{"formula": "isolated slab with 8 metal-atom layers built from bulk ferroelectric Pca21 HfO2 in the (101) orientation", "case": "polarization along c, H2O adsorbed on both sides, 4 per side per 36 Å² surface cell", "xc": "PBEsol on r²SCAN+rVV10 geometries", "remark": "not checked against measurements; includes the effect of the field from its faces' net charge; it may have no barrier to the lower form; only metastable", "slab energy in excess of the bulk crystal and free H2O at 0 K, divided by the total area of both surfaces [J m-2]": -0.390, "excess energy over the bulk monoclinic (P21/c) polymorph and free H2O molecules at 0 K [meV per cation]": -50.7}
{"formula": "isolated slab with 5 metal-atom layers built from bulk ferroelectric Pca21 Hf0.5Zr0.5O2 in the (111) orientation", "case": "polar axis along c, alternating Hf and Zr planes, 1 HCl adsorbed per 45 Å² surface cell on each side", "xc": "PBEsol on r²SCAN+rVV10 geometries", "remark": "not checked against measurements; includes the effect of the field from its faces' net charge", "slab energy in excess of the bulk crystal and free HCl at 0 K, divided by the total area of both surfaces [J m-2]": 0.724, "excess energy over the bulk monoclinic (P21/c) polymorph and free HCl molecules at 0 K [meV per cation]": 260.2, "integral adsorption energy per HCl, starting from the uncovered film (negative for exothermic uptake) [eV]": -1.775}